Calculated properties

r²SCAN+rVV10 gives AgInGe2O6 in R3 a formation energy of -1.47 eV atom⁻¹.
MACE-MPA-0 (machine-learned potential) predicts that ordered Cs0.5K0.5LiTe in P4mm has a V/N of 34.1 Å3/atom.
DFT (PBEsol) predicts that wolframite-type nickel tungsten oxide (biaxial ε_∥ = +0.75%, (010) plane) (remark: not the ground state) has a lowest optical phonon frequency at Γ (imaginary shown as negative) of 96.31 1/cm.
r²SCAN-L predicts that Cu3Au-type NiPt3 has a mean density of states in a window of roughly ±0.2 eV centred on E_F of 1.568 states/eV per atom, an avg. Fermi velocity v_F of 2.881 10⁵ m/s and a maximum local spin moment of 0.853 Bohr magnetons.
WC predicts that K2PdF3Cl in Amm2 has a computed minimum direct energy gap of 1.424 eV.
PET-OMAD-S (machine-learned potential) gives zinc telluride in F-43m (biaxial ε_∥ = +1.5%, (111) plane) a ΔE vs. the undeformed cell of 3.901 meV per atom and an average in-plane stress (tensile positive) of 1.452 GPa.
PET-MAD-S 1.6 (machine-learned potential) gives Ca2ZnNSb in P4/mmm a formation energy of -0.91 eV atom⁻¹.
MACE-MPA-0 (machine-learned potential) predicts that IrPt in Pm-3m has a formation energy of 0.39 eV atom⁻¹.
HSE06 hybrid DFT gives ScIn2N3 in Immm a computed minimum direct energy gap of 2.501 eV.
DFT (PBEsol) gives ordered Cs0.5Na0.5MgAs0.75P0.25 in I4mm a bulk elastic modulus of 22 GPa.
PET-OMat-S (machine-learned potential) predicts that Ga3BP3Bi in Amm2 has a lowest optical phonon frequency at Γ (imaginary shown as negative) of 62.18 1/cm.
HSEsol gives ZrFeRhGa in F-43m (ε_biax = +1.5% in the (001) plane, all other strains zero) a lowest optical phonon frequency at Γ (imaginary shown as negative) of 184.9 1/cm.
r²SCAN+rVV10+SOC gives ordered ZnS0.25Se0.5Te0.25 in I-42m (uniaxial strain ε = -2% along [001]) a computed bandgap of 1.76 eV.
PBEsol+D3(BJ) predicts that BeCaSnSiP4 in I-4 has a computed bandgap of 1.03 eV.
DFT-LDA gives InSnSb2 in Cmmm (with the lattice vectors of AuSnSb2) a mean density of states in a window of roughly ±0.2 eV centred on E_F of 0.539 states/eV per atom.
MACE-MPA-0 (machine-learned potential) predicts that Ti3AsN2 in P63/mmc has a V/N of 11.8 Å3/atom.